r2SCAN+rVV10 gives Cl5KNaY in C2/c a hole effective mass at 8° from [10−1] of 1.3 m_e, a m_h* along b of 11 m_e and a hole effective mass at 17° from [101] of 11 m_e. r2SCAN+U predicts that Mn2O4Sr in Pbcm has a m_h* (∥ a) of 5.3 m_e, a m_h* along b of 10 m_e and a hole effective mass along the c axis of 33 m_e. r2SCAN+rVV10 predicts that Cl6K2PbZn in R-3 has a m_h (∥ ab) of 1.0 m_e and a hole effective mass along the c axis of 1.1 m_e. r2SCAN+U+rVV10 predicts that CsTlCoCl6 in C2 has a m_h* along b of 6.7 m_e and a hole band mass in a direction inclined at 9° to [100] of 16 m_e. r2SCAN+rVV10 gives Sr6Se5 in C2/m a hole effective mass at 9° from [101] of 2.1 m_e, a hole effective mass at 9° from [10−1] of 5.3 m_e and a m_h* along b of 6.4 m_e. r2SCAN meta-GGA predicts that CeLi2MgSe4 in P2/m has a hole effective mass at 3° from [101] of 0.52 m_e, a hole effective mass at 3° from [10−1] of 1.3 m_e and a m_h* along b of 2.0 m_e. r2SCAN meta-GGA predicts that LaOPZn in R-3m has a m_h (∥ ab) of 0.43 m_e and a hole effective mass along the c axis of 6.4 m_e. r2SCAN+U predicts that FrMnInF6 in Imma has a m_h* (∥ a) of 15 m_e. r2SCAN meta-GGA predicts that Rb3HgF6 in P21/c has a m_h* along b of 18 m_e and a m_h* (∥ a) of 25 m_e. r2SCAN+rVV10 predicts that C6H5ClN2O in P2_1/c has a m* of holes at 13° from the c-axis of 3.6 m_e, a m_h* along b of 3.8 m_e and a hole mass 13° off the bc-plane normal of 16 m_e. r2SCAN+rVV10 predicts that BiIn2S6Sc in P2_1/m has a m_h* (∥ a) of 0.60 m_e, a m_h* along b of 0.77 m_e and an out-of-plane hole effective mass (⊥ ab) of 9.8 m_e. r2SCAN+U predicts that Ba3CoO6Sc in R-3c has a m_h (∥ ab) of 11 m_e and a hole effective mass along the c axis of 4.6 m_e. r2SCAN+U+rVV10 predicts that Cr2O5 in P-1 has a m* of holes at 12° from the c-axis of 2.8 m_e, a hole mass 14° off the bc-plane normal of 17 m_e and an effective mass of holes at 4° to the ac-plane normal of 28 m_e. r2SCAN meta-GGA gives GaO6PbSb in P-31c a m_h (∥ ab) of 18 m_e and a hole effective mass along the c axis of 2.4 m_e. r2SCAN+rVV10 predicts that Br3LiSr in C2/c has a m_h* along b of 1.3 m_e, a m* of holes at 9° from the c-axis of 2.7 m_e and a hole mass 9° off the bc-plane normal of 9.6 m_e. r2SCAN meta-GGA predicts that AuF6Sr2 in Cmce has a hole effective mass along the c axis of 46 m_e and a m_h* along b of 50 m_e. r2SCAN meta-GGA gives Bi2Ti4O11 in C2/m a m_h* along b of 0.92 m_e and a hole effective mass along the c axis of 2.0 m_e. r2SCAN+U gives BaIrMnO6 in P312 a m_h (∥ ab) of 2.0 m_e and a hole effective mass along the c axis of 43 m_e. r2SCAN+rVV10 predicts that BaS3Te in Pna2_1 has a hole effective mass along the c axis of 0.30 m_e, a m_h* along b of 0.48 m_e and a m_h* (∥ a) of 1.4 m_e. r2SCAN meta-GGA gives BeS5Sr2U in Cmc2_1 a m_h* (∥ a) of 0.52 m_e and a hole effective mass along the c axis of 5.1 m_e. r2SCAN meta-GGA predicts that AsBaBeFO4 in Cc has a hole mass 2° off the bc-plane normal of 9.1 m_e, a m_h* along b of 11 m_e and a m* of holes at 2° from the c-axis of 18 m_e. r2SCAN meta-GGA predicts that DyK2O8RbV2 in P-3m1 has a m_h (∥ ab) of 3.5 m_e and a hole effective mass along the c axis of 3.6 m_e. r2SCAN+rVV10 gives AuBaISr in R3m a m_h (∥ ab) of 0.15 m_e and a hole effective mass along the c axis of 2.3 m_e. r2SCAN+rVV10 predicts that Zn(N3)2 in P21/c has a hole band mass in a direction inclined at 8° to [100] of 1.7 m_e, a m_h* (8° from c*) of 11 m_e and a m_h* along b of 20 m_e.